Relaxed structures from a DFT study of these cases:
- bis(acetylacetonato)dicarbonylruthenium adsorbed on a full inhibitor layer of butanethiol (bound by BuSH → C4H9S* + ½ H2; 6.1 per nm²) on bare Cu(111)
- the reaction Ru(acac)2(CO)2 → Ru(acac)(CO)2* + acac* (Ru(acac)2(CO)2 = bis(acetylacetonato)dicarbonylruthenium) at a full inhibitor layer of butanethiol (bound by BuSH → C4H9S* + ½ H2; 6.1 per nm²) on bare Cu(111)
- the reaction [C4H9S]* + Ru(acac)2(CO)2 → acac* + [C4H9S]Ru(acac)(CO)2 (Ru(acac)2(CO)2 = bis(acetylacetonato)dicarbonylruthenium) at a full inhibitor layer of butanethiol (bound by BuSH → C4H9S* + ½ H2; 6.1 per nm²) on bare Cu(111)
- bis(acetylacetonato)dicarbonylruthenium adsorbed on a full inhibitor layer of butanethiol (bound by BuSH → C4H9S* + ½ H2; 6.1 per nm²), less one molecule per cell, on bare Cu(111)
- the reaction [C4H9S]* + Ru(acac)2(CO)2 → acac* + [C4H9S]Ru(acac)(CO)2 (Ru(acac)2(CO)2 = bis(acetylacetonato)dicarbonylruthenium) at a full inhibitor layer of butanethiol (bound by BuSH → C4H9S* + ½ H2; 6.1 per nm²), less one molecule per cell, on bare Cu(111)

They can include metastable forms and reference structures, such as a clean host or a free molecule. Learned potentials proposed many of the starting structures, and made any amorphous part.

A slab (C48Cu108H95O6RuS9), relaxed in r2SCAN+rVV10 with the first 54 atoms held:
267
Lattice="13.0813 0 0 -6.5407 11.3288 0 0 0 32.5" pbc="T T F"
Cu 2.907 0 6
Cu 7.267 0 6
Cu 11.628 0 6
Cu 0.727 1.259 6
Cu 5.087 1.259 6
Cu 9.448 1.259 6
Cu -1.454 2.518 6
Cu 2.907 2.518 6
Cu 7.267 2.518 6
Cu 0.727 3.776 6
Cu 5.087 3.776 6
Cu 9.448 3.776 6
Cu -1.454 5.035 6
Cu 2.907 5.035 6
Cu 7.267 5.035 6
Cu -3.634 6.294 6
Cu 0.727 6.294 6
Cu 5.087 6.294 6
Cu -1.454 7.553 6
Cu 2.907 7.553 6
Cu 7.267 7.553 6
Cu -3.634 8.811 6
Cu 0.727 8.811 6
Cu 5.087 8.811 6
Cu -5.814 10.07 6
Cu -1.453 10.07 6
Cu 2.907 10.07 6
Cu 1.454 0 8.056
Cu 5.814 0 8.056
Cu 10.174 0 8.056
Cu -0.727 1.259 8.056
Cu 3.634 1.259 8.056
Cu 7.994 1.259 8.056
Cu 1.454 2.518 8.056
Cu 5.814 2.518 8.056
Cu 10.174 2.518 8.056
Cu -0.727 3.776 8.056
Cu 3.634 3.776 8.056
Cu 7.994 3.776 8.056
Cu -2.907 5.035 8.056
Cu 1.454 5.035 8.056
Cu 5.814 5.035 8.056
Cu -0.727 6.294 8.056
Cu 3.634 6.294 8.056
Cu 7.994 6.294 8.056
Cu -2.907 7.553 8.056
Cu 1.454 7.553 8.056
Cu 5.814 7.553 8.056
Cu -5.087 8.811 8.056
Cu -0.727 8.811 8.056
Cu 3.634 8.811 8.056
Cu -2.907 10.07 8.056
Cu 1.454 10.07 8.056
Cu 5.814 10.07 8.056
Cu 2.167 1.249 10.134
Cu 6.526 1.249 10.133
Cu 10.885 1.249 10.132
Cu -0.004 2.516 10.091
Cu 4.357 2.516 10.096
Cu 8.717 2.516 10.093
Cu 2.179 3.756 10.094
Cu 6.539 3.756 10.096
Cu 10.899 3.756 10.091
Cu -0.013 5.025 10.131
Cu 4.348 5.025 10.133
Cu 8.707 5.026 10.13
Cu -2.184 6.294 10.089
Cu 2.176 6.292 10.092
Cu 6.536 6.292 10.093
Cu -0.002 7.534 10.097
Cu 4.358 7.532 10.097
Cu 8.718 7.535 10.095
Cu -2.196 8.802 10.136
Cu 2.164 8.8 10.135
Cu 6.524 8.802 10.135
Cu -4.365 10.069 10.096
Cu -0.005 10.067 10.095
Cu 4.355 10.067 10.093
Cu -2.183 11.31 10.096
Cu 2.178 11.309 10.094
Cu 6.539 11.309 10.093
Cu 0.732 1.254 12.143
Cu 5.097 1.254 12.148
Cu 9.45 1.252 12.147
Cu -1.445 2.558 12.143
Cu 7.278 2.559 12.147
Cu 0.734 3.724 12.144
Cu 5.098 3.724 12.149
Cu 9.458 3.721 12.142
Cu -1.449 5.029 12.136
Cu 2.918 5.027 12.142
Cu 7.278 5.029 12.144
Cu -3.624 6.336 12.14
Cu 0.734 6.33 12.148
Cu -1.446 7.497 12.146
Cu 2.913 7.495 12.145
Cu 7.274 7.498 12.144
Cu -5.81 10.111 12.149
Cu -1.448 10.112 12.148
Cu 2.914 10.111 12.145
Cu -3.629 11.276 12.148
Cu 0.735 11.272 12.144
Cu 5.092 11.273 12.14
Cu 2.915 2.557 12.15
Cu 5.097 6.331 12.151
Cu -3.63 8.806 12.153
Cu 0.73 8.804 12.153
Cu 5.088 8.803 12.152
S 3.595 1.244 13.918
S 7.914 1.249 13.918
S 12.289 1.249 13.909
S 1.422 5.028 13.916
S 5.779 5.032 13.922
S 10.103 5.019 13.907
S -0.799 8.799 13.918
S 3.547 8.803 13.917
S 7.925 8.807 13.918
H 1.045 0.417 15.228
H 9.73 0.383 15.241
H 9.715 2.153 15.229
H -1.186 4.042 15.18
H -1.102 5.81 15.193
H 3.228 5.927 15.229
H 5.344 0.322 15.296
C 0.373 1.272 15.345
C 9.09 1.264 15.345
H 5.385 2.092 15.286
H 0.967 2.186 15.253
H 3.225 4.157 15.253
H 7.591 4.179 15.258
C -1.774 4.955 15.307
C 2.594 5.045 15.349
H 7.564 5.949 15.253
H -3.403 7.939 15.321
H 0.998 7.921 15.26
H 5.321 7.911 15.278
H -3.374 9.709 15.261
H 0.929 9.689 15.335
H 5.332 9.681 15.271
C 4.73 1.222 15.383
C 6.945 5.054 15.362
C -4.024 8.838 15.382
C 0.329 8.776 15.386
C 4.691 8.8 15.37
C -0.412 1.222 16.641
C -2.518 4.982 16.627
C 1.814 5.063 16.649
H -1.107 7.782 16.632
H -5.482 9.785 16.637
H 12.083 0.296 16.676
H 3.243 0.386 16.685
H 7.678 0.381 16.705
C 3.916 1.252 16.663
C 8.323 1.267 16.654
H -1.142 2.039 16.653
H 3.266 2.135 16.656
H 7.648 2.132 16.68
H 1.143 4.196 16.68
H 5.523 4.159 16.695
H 9.84 4.158 16.656
C 6.167 5.046 16.663
H -3.109 5.904 16.695
H 1.164 5.945 16.667
H 5.491 5.909 16.69
H 3.22 7.941 16.676
H 7.563 8.037 16.698
C -0.487 8.687 16.663
C 3.89 8.809 16.659
C -4.839 8.897 16.66
H -1.188 9.529 16.709
H 3.238 9.691 16.678
H 9.926 0.443 17.831
H 1.073 2.237 17.82
H 9.883 2.189 17.815
H -0.999 3.96 17.761
H 3.373 4.187 17.847
C -1.579 4.887 17.824
H -0.847 5.699 17.773
H 1.127 7.878 17.838
H 1.213 0.498 17.853
C 0.483 1.314 17.872
C 4.776 1.268 17.924
C 9.244 1.3 17.87
H 5.468 2.117 17.876
H 7.748 4.202 17.857
C 2.711 5.059 17.883
C 7.07 5.062 17.894
H 3.372 5.933 17.855
H 7.713 5.951 17.864
H 5.418 7.911 17.879
C 0.376 8.672 17.922
C 4.775 8.798 17.901
C -3.978 8.925 17.919
H 5.455 9.657 17.87
H -3.28 9.768 17.864
H 5.408 0.372 17.955
H -3.352 8.025 17.955
H 0.94 9.609 17.988
C -2.321 4.951 19.148
C -0.295 1.277 19.181
C 8.478 1.289 19.184
C 3.942 1.356 19.197
H -1.013 2.101 19.238
H 3.276 2.223 19.168
H 1.272 4.174 19.25
C 6.281 5.038 19.198
C 1.922 5.053 19.187
H -2.894 5.879 19.221
H -0.982 7.517 19.162
C -0.447 8.47 19.189
C 3.975 8.823 19.198
C -4.807 9.032 19.193
H -5.419 9.94 19.185
H 12.22 0.346 19.28
H 7.856 0.395 19.268
H 3.316 0.468 19.325
H 7.811 2.153 19.262
H 10.052 4.123 19.25
H 5.643 4.151 19.254
H 1.282 5.936 19.268
H 5.631 5.914 19.283
H 3.316 7.953 19.272
H 7.587 8.185 19.284
H -1.192 9.261 19.304
H 3.345 9.715 19.255
H 9.151 1.306 20.044
H 0.376 1.356 20.039
H -1.634 4.919 19.998
H 4.572 1.446 20.082
H 2.587 5.039 20.054
H 6.943 5.026 20.066
H 0.183 8.472 20.081
H 4.632 8.821 20.071
H -4.18 9.061 20.087
H 8.747 6.777 20.854
O -0.321 11.081 21.196
H 9.361 5.311 21.663
C 9.113 6.361 21.793
C -0.933 10.545 22.005
H -5.999 11.222 22.064
C -2.81 7.171 22.298
O -3 8.43 22.292
H 8.299 6.451 22.517
H -1.624 5.448 22.623
H 1.202 1.323 22.845
C -1.658 6.521 22.75
C 0.83 0.316 23.031
H 1.505 6.619 23.129
O -3.481 10.979 23.061
C -0.547 7.116 23.36
Ru -1.871 9.756 23.399
H 0.476 5.212 23.468
C -4.615 10.795 23.608
H -0.049 0.352 23.671
C 0.643 6.262 23.696
O -0.409 8.338 23.688
C -1.036 10.955 24.542
C -4.923 9.899 24.64
H 0.884 6.377 24.754
O -2.833 8.799 24.96
H 7.138 9.913 24.997
O 6.015 0.367 25.254
C -4.056 8.991 25.256
H 8.726 7.087 26.154
C -4.566 8.134 26.379
H 7.451 8.266 26.554
H -4.018 8.379 27.291

A slab (C48Cu108H95O6RuS9), relaxed in r2SCAN+rVV10 with the first 54 atoms held:
267
Lattice="13.0813 0 0 -6.5407 11.3288 0 0 0 32.5" pbc="T T F"
Cu 2.907 0 6
Cu 7.267 0 6
Cu 11.628 0 6
Cu 0.727 1.259 6
Cu 5.087 1.259 6
Cu 9.448 1.259 6
Cu -1.454 2.518 6
Cu 2.907 2.518 6
Cu 7.267 2.518 6
Cu 0.727 3.776 6
Cu 5.087 3.776 6
Cu 9.448 3.776 6
Cu -1.454 5.035 6
Cu 2.907 5.035 6
Cu 7.267 5.035 6
Cu -3.634 6.294 6
Cu 0.727 6.294 6
Cu 5.087 6.294 6
Cu -1.454 7.553 6
Cu 2.907 7.553 6
Cu 7.267 7.553 6
Cu -3.634 8.811 6
Cu 0.727 8.811 6
Cu 5.087 8.811 6
Cu -5.814 10.07 6
Cu -1.453 10.07 6
Cu 2.907 10.07 6
Cu 1.454 0 8.056
Cu 5.814 0 8.056
Cu 10.174 0 8.056
Cu -0.727 1.259 8.056
Cu 3.634 1.259 8.056
Cu 7.994 1.259 8.056
Cu 1.454 2.518 8.056
Cu 5.814 2.518 8.056
Cu 10.174 2.518 8.056
Cu -0.727 3.776 8.056
Cu 3.634 3.776 8.056
Cu 7.994 3.776 8.056
Cu -2.907 5.035 8.056
Cu 1.454 5.035 8.056
Cu 5.814 5.035 8.056
Cu -0.727 6.294 8.056
Cu 3.634 6.294 8.056
Cu 7.994 6.294 8.056
Cu -2.907 7.553 8.056
Cu 1.454 7.553 8.056
Cu 5.814 7.553 8.056
Cu -5.087 8.811 8.056
Cu -0.727 8.811 8.056
Cu 3.634 8.811 8.056
Cu -2.907 10.07 8.056
Cu 1.454 10.07 8.056
Cu 5.814 10.07 8.056
Cu 2.166 1.249 10.133
Cu 6.526 1.249 10.132
Cu 10.886 1.249 10.133
Cu -0.004 2.516 10.093
Cu 4.356 2.516 10.094
Cu 8.717 2.516 10.092
Cu 2.178 3.757 10.096
Cu 6.538 3.758 10.095
Cu 10.899 3.758 10.094
Cu -0.014 5.026 10.134
Cu 4.345 5.026 10.134
Cu 8.705 5.026 10.133
Cu -2.184 6.293 10.093
Cu 2.176 6.292 10.095
Cu 6.536 6.293 10.094
Cu -0.002 7.533 10.095
Cu 4.358 7.533 10.095
Cu 8.718 7.534 10.093
Cu -2.194 8.802 10.134
Cu 2.166 8.802 10.133
Cu 6.526 8.802 10.133
Cu -4.365 10.069 10.092
Cu -0.005 10.068 10.094
Cu 4.356 10.068 10.093
Cu -2.182 11.309 10.096
Cu 2.179 11.309 10.095
Cu 6.539 11.31 10.095
Cu 0.732 1.253 12.146
Cu 5.095 1.252 12.147
Cu 9.451 1.252 12.146
Cu -1.447 2.559 12.146
Cu 2.914 2.558 12.148
Cu 7.276 2.56 12.144
Cu 0.733 3.722 12.144
Cu 5.093 3.722 12.145
Cu 9.454 3.722 12.143
Cu -1.448 5.031 12.146
Cu 2.911 5.03 12.15
Cu 7.271 5.031 12.149
Cu -3.626 6.338 12.143
Cu 0.734 6.336 12.149
Cu 5.095 6.336 12.148
Cu -1.446 7.502 12.146
Cu 2.916 7.5 12.146
Cu 7.275 7.5 12.146
Cu -3.629 8.807 12.144
Cu 0.736 8.805 12.146
Cu 5.094 8.806 12.146
Cu -5.805 10.11 12.147
Cu 2.917 10.109 12.149
Cu -3.626 11.274 12.143
Cu 0.735 11.272 12.143
Cu 5.094 11.274 12.143
Cu -1.446 10.108 12.151
S 3.58 1.248 13.912
S 12.29 1.249 13.913
S 7.914 1.25 13.912
S 1.386 5.028 13.918
S 5.744 5.028 13.917
S 10.107 5.031 13.91
S -0.765 8.804 13.921
S 3.582 8.803 13.922
S 7.932 8.801 13.919
H 9.713 0.357 15.239
H 9.719 2.127 15.24
H -3.341 7.891 15.223
H -3.318 9.661 15.224
H 1.032 9.702 15.247
H 5.383 9.692 15.249
H 1.006 0.373 15.256
H 5.363 0.38 15.278
C 9.083 1.244 15.346
H 0.993 2.144 15.257
H 5.344 2.15 15.276
H 7.527 4.146 15.271
H -1.181 4.151 15.252
H 3.17 4.151 15.276
H -1.2 5.922 15.271
H 3.173 5.922 15.26
H 7.535 5.916 15.257
H 1.031 7.932 15.266
H 5.385 7.922 15.253
C -3.961 8.784 15.338
C 0.366 1.254 15.357
C 4.719 1.258 15.371
C -1.825 5.029 15.359
C 2.537 5.038 15.367
C 6.897 5.035 15.364
C 0.398 8.818 15.362
C 4.751 8.806 15.358
C 8.305 1.245 16.647
H 9.789 4.131 16.638
C -2.627 5.002 16.645
H 3.271 0.361 16.676
H 7.64 0.373 16.676
H 12.013 0.36 16.681
C -0.426 1.249 16.651
C 3.909 1.253 16.653
H -1.106 2.109 16.663
H 3.225 2.11 16.652
H 7.647 2.122 16.68
H 1.074 4.182 16.683
H 5.434 4.181 16.683
C 6.104 5.048 16.658
C 1.742 5.051 16.659
H -3.284 5.88 16.684
H 1.089 5.932 16.675
H 5.453 5.931 16.675
H 3.317 7.932 16.696
H 7.686 7.932 16.69
H -1.051 7.962 16.693
C -4.72 8.796 16.651
C -0.385 8.832 16.661
C 3.975 8.81 16.661
H -5.364 9.683 16.691
H -1.039 9.712 16.679
H 3.311 9.682 16.687
H 9.877 0.368 17.827
H 9.872 2.114 17.838
H 1.105 2.173 17.845
H -1.081 4.09 17.828
H -3.158 7.89 17.825
H -3.113 9.637 17.809
H 5.541 9.693 17.846
H 1.151 0.428 17.866
H 5.46 0.442 17.915
C 9.213 1.239 17.872
C 0.466 1.283 17.887
C 4.775 1.298 17.909
H 5.414 2.188 17.875
H 3.276 4.162 17.881
H 7.645 4.159 17.868
C -1.749 4.957 17.891
C 2.632 5.048 17.898
C 6.996 5.042 17.895
H -1.093 5.835 17.912
H 3.311 5.908 17.86
H 7.67 5.906 17.861
H 5.544 7.947 17.857
H 1.161 7.954 17.873
C -3.795 8.781 17.863
C 0.511 8.836 17.896
C 4.882 8.819 17.888
H 1.183 9.7 17.857
H 7.796 0.339 19.247
C 8.432 1.224 19.178
C -0.322 1.28 19.19
C 3.946 1.306 19.188
H -1.01 2.129 19.239
H 3.244 2.145 19.194
H 9.824 4.042 19.156
C -2.563 4.886 19.177
C 1.834 5.083 19.195
C 6.205 5.058 19.196
H 1.214 5.983 19.248
C -4.552 8.817 19.183
C 4.101 8.827 19.197
C -0.283 8.86 19.197
H -5.187 9.706 19.241
H 3.359 0.387 19.286
H 12.16 0.37 19.289
H 7.777 2.096 19.261
H 1.164 4.221 19.271
H 5.55 4.185 19.271
H -3.156 5.794 19.322
H 5.571 5.948 19.261
H 3.459 7.945 19.279
H 7.876 7.944 19.287
H -0.961 8.004 19.261
H 3.455 9.707 19.266
H -0.897 9.762 19.272
H 9.095 1.223 20.047
H -1.92 4.763 20.048
H -3.871 8.838 20.037
H 0.343 1.341 20.055
H 4.579 1.391 20.071
H 2.49 5.076 20.069
H 6.866 5.053 20.065
H 0.374 8.836 20.07
H 4.77 8.835 20.061
H -0.526 6.491 21.03
O 6.382 0.37 21.565
H -5.573 10.781 21.583
H 7.186 9.047 21.662
C -0.618 6.254 22.092
H -1.61 5.822 22.235
C -5.733 9.947 22.262
C -0.753 11.106 22.347
H 0.145 5.527 22.362
O -1.463 8.349 22.684
O -3.453 10.271 22.688
C -0.517 7.523 22.884
H 6.453 10.114 22.86
C -4.525 9.75 23.135
Ru -1.647 10.155 23.665
H 1.284 6.893 23.8
C 0.568 7.701 23.751
C -4.681 9.014 24.317
H 7.402 8.655 24.525
C 4.581 0.414 24.578
C 0.807 8.798 24.586
O 0.102 9.852 24.693
O 4.381 1.397 25.135
C -3.683 8.657 25.227
O -2.456 8.992 25.164
H 2.621 7.895 25.344
H 2.61 9.676 25.303
C 2.01 8.783 25.486
H -3.477 6.855 26.333
C -4.032 7.793 26.404
H 7.985 7.577 26.46
H 1.677 8.83 26.525
H -3.708 8.286 27.322

A slab (C44Cu108H86O6RuS8), relaxed in r2SCAN+rVV10 with the first 54 atoms held:
253
Lattice="13.0813 0 0 -6.5407 11.3288 0 0 0 32.5" pbc="T T F"
Cu 2.907 0 6
Cu 7.267 0 6
Cu 11.628 0 6
Cu 0.727 1.259 6
Cu 5.087 1.259 6
Cu 9.448 1.259 6
Cu -1.454 2.518 6
Cu 2.907 2.518 6
Cu 7.267 2.518 6
Cu 0.727 3.776 6
Cu 5.087 3.776 6
Cu 9.448 3.776 6
Cu -1.454 5.035 6
Cu 2.907 5.035 6
Cu 7.267 5.035 6
Cu -3.634 6.294 6
Cu 0.727 6.294 6
Cu 5.087 6.294 6
Cu -1.454 7.553 6
Cu 2.907 7.553 6
Cu 7.267 7.553 6
Cu -3.634 8.811 6
Cu 0.727 8.811 6
Cu 5.087 8.811 6
Cu -5.814 10.07 6
Cu -1.453 10.07 6
Cu 2.907 10.07 6
Cu 1.454 0 8.056
Cu 5.814 0 8.056
Cu 10.174 0 8.056
Cu -0.727 1.259 8.056
Cu 3.634 1.259 8.056
Cu 7.994 1.259 8.056
Cu 1.454 2.518 8.056
Cu 5.814 2.518 8.056
Cu 10.174 2.518 8.056
Cu -0.727 3.776 8.056
Cu 3.634 3.776 8.056
Cu 7.994 3.776 8.056
Cu -2.907 5.035 8.056
Cu 1.454 5.035 8.056
Cu 5.814 5.035 8.056
Cu -0.727 6.294 8.056
Cu 3.634 6.294 8.056
Cu 7.994 6.294 8.056
Cu -2.907 7.553 8.056
Cu 1.454 7.553 8.056
Cu 5.814 7.553 8.056
Cu -5.087 8.811 8.056
Cu -0.727 8.811 8.056
Cu 3.634 8.811 8.056
Cu -2.907 10.07 8.056
Cu 1.454 10.07 8.056
Cu 5.814 10.07 8.056
Cu 2.17 1.248 10.143
Cu 6.528 1.243 10.136
Cu 10.885 1.243 10.14
Cu -0.008 2.501 10.074
Cu 4.358 2.524 10.12
Cu 8.717 2.52 10.104
Cu 2.187 3.747 10.093
Cu 6.521 3.744 10.107
Cu 10.893 3.744 10.091
Cu -0.03 5.024 10.076
Cu 4.357 5.024 10.105
Cu 8.722 5.025 10.099
Cu -2.19 6.305 10.089
Cu 2.186 6.3 10.091
Cu 6.519 6.303 10.106
Cu -0.007 7.545 10.076
Cu 4.359 7.522 10.119
Cu 8.718 7.528 10.104
Cu -2.193 8.806 10.138
Cu 2.171 8.801 10.139
Cu 6.529 8.806 10.134
Cu -4.36 10.065 10.094
Cu 0.003 10.063 10.104
Cu 4.364 10.065 10.095
Cu -2.177 11.316 10.097
Cu 2.181 11.315 10.096
Cu 6.543 11.313 10.104
Cu -1.434 2.564 12.142
Cu 0.725 3.8 12.082
Cu -1.444 5.028 12.088
Cu 2.861 5.025 12.099
Cu 7.284 5.026 12.054
Cu 0.726 6.25 12.082
Cu -1.433 7.489 12.148
Cu -3.626 8.79 12.15
Cu 5.088 8.771 12.146
Cu -5.807 10.116 12.144
Cu -1.445 10.117 12.149
Cu 2.912 10.117 12.131
Cu -3.63 11.268 12.136
Cu 0.734 11.263 12.145
Cu 0.724 1.287 12.161
Cu 5.091 1.28 12.152
Cu 9.45 1.268 12.155
Cu 2.874 2.597 12.195
Cu 7.268 2.581 12.158
Cu 5.085 3.784 12.219
Cu 9.472 3.753 12.173
Cu -3.61 6.302 12.173
Cu 5.085 6.265 12.22
Cu 2.874 7.45 12.186
Cu 7.265 7.47 12.154
Cu 0.728 8.767 12.159
Cu 5.095 11.26 12.154
S 3.568 1.239 13.895
S 12.264 1.241 13.921
S 7.909 1.255 13.905
S -0.8 8.795 13.92
S 3.549 8.806 13.881
S 7.926 8.784 13.898
S 10.044 5.031 14.008
S 5.006 5.024 14.147
H -0.844 4.168 14.587
H 7.23 4.173 14.573
H 7.19 5.942 14.632
H -0.892 5.94 14.673
C -1.43 5.024 14.934
C 6.667 5.034 14.948
H 1.009 0.374 15.237
H 5.43 9.448 15.236
H 5.377 0.518 15.303
H 9.751 0.508 15.263
H 0.912 2.136 15.34
H 5.211 2.287 15.281
H 9.558 2.268 15.322
H -3.502 7.742 15.292
H 5.141 7.695 15.273
H 0.89 7.769 15.301
C 4.664 8.676 15.348
H -3.326 9.507 15.286
H 1.04 9.53 15.293
C 0.325 1.214 15.381
C 4.666 1.344 15.38
C 9.025 1.315 15.382
C -4.045 8.688 15.377
C 0.331 8.704 15.388
C -1.671 4.938 16.425
C 6.601 4.978 16.463
H 12.039 0.154 16.647
H 8.555 4.125 16.616
H 3.059 8.097 16.648
C 3.872 8.831 16.63
H 3.391 9.817 16.647
H 7.692 0.218 16.659
H 3.267 0.355 16.672
C -0.477 1.094 16.663
C 8.22 1.18 16.662
C 3.847 1.286 16.655
H 11.859 1.896 16.707
H 7.444 1.953 16.692
H 3.117 2.104 16.655
H -2.27 4.049 16.654
H 8.539 5.862 16.662
H -1.233 7.984 16.67
H 7.464 7.985 16.663
C -4.86 8.777 16.653
C -0.48 8.78 16.668
H -5.411 9.725 16.665
H -1.039 9.725 16.681
H 0.216 4.013 16.85
H 6.065 4.074 16.781
H -2.258 5.801 16.761
H 6.031 5.833 16.849
C 8.013 4.978 17.035
H 0.245 5.76 16.953
C -0.361 4.879 17.195
H 2.822 5.932 17.499
H 4.006 4.62 17.63
H 1.189 0.39 17.833
H 9.914 0.558 17.838
H 5.589 9.357 17.817
H 5.453 0.561 17.894
C 0.398 1.144 17.912
C 9.093 1.279 17.911
C 4.712 1.369 17.91
H 5.287 2.302 17.892
H 9.565 2.269 17.943
H -3.476 7.707 17.907
H 0.891 7.71 17.948
H 5.179 7.656 17.873
C -3.992 8.674 17.905
C 0.374 8.676 17.929
C 4.743 8.663 17.871
H -3.204 9.434 17.864
H 1.16 9.439 17.901
H 0.912 2.111 17.958
H 2.29 4.345 18.017
C 3.118 5.055 18.082
C 8.074 4.939 18.551
C -0.595 4.801 18.694
H -1.205 3.928 18.946
H 7.595 4.037 18.942
H 9.109 4.945 18.908
H -1.129 5.69 19.041
H 7.566 5.802 18.989
H 7.882 0.03 19.212
C -0.393 0.922 19.194
C 8.313 1.035 19.196
C 3.898 1.299 19.196
H -1.252 8.084 19.234
H 3.125 8.197 19.234
C -4.791 8.834 19.192
C -0.453 8.83 19.198
C 3.97 8.884 19.162
H -5.263 9.819 19.244
H -0.924 9.817 19.246
H 3.569 9.9 19.218
H 5.668 11.269 19.198
H 3.334 0.363 19.253
H 7.487 1.744 19.298
H 11.9 1.672 19.306
H 3.181 2.123 19.251
H 0.335 4.747 19.26
H 7.492 8.09 19.256
H 5.363 4.877 19.451
C 3.327 5.449 19.515
H 4.602 8.728 20.04
H 0.252 0.984 20.073
H 8.951 1.132 20.077
H 4.54 1.359 20.077
C 4.594 5.298 20.084
O 2.293 5.913 20.1
H -4.154 8.723 20.073
H 0.155 8.7 20.094
H 6.927 4.754 21.197
H -2.197 6.383 21.164
H -2.543 4.647 21.407
C 4.982 5.674 21.377
H 6.943 6.472 21.609
H 2.167 1.742 21.696
C -2.023 5.518 21.804
C 6.423 5.524 21.778
C -0.545 5.275 21.945
O 0.166 6.328 21.863
C 2.264 8.193 21.929
O 2.287 9.339 21.857
Ru 2.205 6.346 22.125
H -0.861 3.2 22.205
C -0.1 3.967 22.173
C 1.225 3.544 22.32
O 2.256 4.29 22.31
O 4.244 6.176 22.284
H 0.617 1.477 22.532
C 1.519 2.083 22.507
H 6.484 5.297 22.841
H -2.44 5.744 22.79
H 2.076 1.948 23.436
C 2.024 6.59 23.957
O 1.901 6.731 25.088
